Computed values

Formula, System, Functional, Result
gaseous MgCl(NH2)⁺, "doublet, cation of: amidochloromagnesium", ωB97X-D3(BJ), Mg Hirshfeld charge 0.91 e; Cl Hirshfeld charge -0.27 e; Hirshfeld partial charge on the amido ligand 0.36 e; Hirshfeld N_α − N_β for the Mg atom 0.04; Hirshfeld N_α − N_β for the Cl atom 0.00; Hirshfeld spin density on the amido ligand 0.96
gaseous Mg(OEt)2, name: diethoxomagnesium, ωB97X-D3(BJ), Mg Hirshfeld charge 0.79 e; Hirshfeld charge on each ethoxo ligand -0.39 e
gaseous Mg(vinyl)2⁻, "doublet, anion of: divinylmagnesium", ωB97X-D3(BJ), Mg Hirshfeld charge 0.05 e; least positive Hirshfeld charge on one vinyl ligand -0.54 e; most positive Hirshfeld charge on one vinyl ligand -0.51 e; Hirshfeld N_α − N_β for the Mg atom 0.80; lowest Hirshfeld spin population on one vinyl ligand 0.09; highest Hirshfeld spin population on one vinyl ligand 0.11
gaseous MgEt(NH2), name: amido(ethyl)magnesium, ωB97X-D3(BJ), Mg Hirshfeld charge 0.68 e; charge on the ethyl moiety from Hirshfeld population analysis -0.32 e; Hirshfeld partial charge on the amido ligand -0.36 e